[DFT-r2SCAN] Mn2TlAsTe (space group Cmcm): spin polarisation of the current along its most favourable direction = 0.0 %, largest altermagnetic band splitting = 0.00 eV, avg. altermagnetic splitting ΔE_avg = 0.000 eV, energy gain of the most stable altermagnetic configuration over the lowest non-altermagnetic one = -98.0 meV per magnetic atom
[r2SCAN+rVV10] K2OsBr6 (dipotassium hexabromoosmate) (space group I4/mmm): spin polarisation of the current along its most favourable direction = 0.0 %, largest altermagnetic band splitting = 0.00 eV, avg. altermagnetic splitting ΔE_avg = 0.000 eV